DFT results

formula & space group & theory & bulk modulus [GPa] \\
\hline
Mn3NiZn4 & Cmmm & SevenNet-l3i5 (machine-learned potential) & 125 \\
ScCu$_3$In$_2$O$_6$ & C2/m & MACE-MPA-0 (machine-learned potential) & 115 \\